Simulation summary

Calculations on C$_{20}$H$_{14}$N$_4$ [P-1] with r²SCAN+rVV10 yield an electron mass (at 7° from c) of 2.1 m_e, an electron mass (at 8° from the normal to the bc plane) of 9.5 m_e and an electron mass (at 8° from b) of 24 m_e.
Calculations on PbCuScSeS2 [Cmcm] with r2SCAN yield an electron mass (along a) of 0.46 m_e, an electron mass (along b) of 0.70 m_e and an electron mass (along c) of 0.81 m_e.
Calculations on Mg$_2$CdIO$_6$ [R3] with r2SCAN yield an electron mass (in the ab plane) of 0.86 m_e and an electron mass (along c) of 2.3 m_e.
Calculations on C$_3$H$_9$Cl$_2$CuNO$_2$ [P2$_1$/c] with r²SCAN+rVV10 yield an electron mass (at 11° from c) of 34 m_e and an electron mass (along b) of 36 m_e.
With r2SCAN, we obtain for K$_2$Mn$_3$S$_4$ [P2/c] an electron mass (along b) of 2.9 m_e, an electron mass (at 6° from a) of 7.4 m_e and an electron mass (at 6° from the normal to the ab plane) of 24 m_e.
Calculations on HgNiPuO$_6$ [C2/c] with r²SCAN+U yield an electron mass (along b) of 5.6 m_e and an electron mass (at 12° from [10−1]) of 12 m_e.
With r²SCAN+U, we obtain for Tl2VF6 [Immm] an electron mass (along b) of 7.1 m_e, an electron mass (along c) of 8.4 m_e and an electron mass (along a) of 10 m_e.
Calculations on LuCd$_2$SbO$_6$ [R3] with r2SCAN yield an electron mass (in the ab plane) of 0.27 m_e and an electron mass (along c) of 0.30 m_e.